{"compound": "AlZn2AgTe4", "space_group": "I-42m", "system": "(101) surface plane, terminated by a half layer of Ag, with Te beneath, from the bulk band edges", "method": "r2SCAN+rVV10", "electron affinity (EA) [eV]": 3.7}
{"compound": "fergusonite terbium orthoniobate", "system": "(010) surface plane, terminated by 2 O, with Tb beneath, from the bulk band edges", "method": "r²SCAN", "remark": "4f levels left out", "electron affinity (EA) [eV]": 3.5}
{"compound": "Ga2MnBa4S6F4", "space_group": "Cmce", "system": "(201) surface plane, S-terminated, with Ba beneath, from the bulk band edges", "method": "r²SCAN", "electron affinity (EA) [eV]": 1.8}
{"compound": "In2CaAs2", "space_group": "R-3m", "system": "(10-11) surface plane, In-terminated, with As beneath, from the bulk band edges", "method": "r2SCAN+rVV10", "electron affinity (EA) [eV]": 3.4}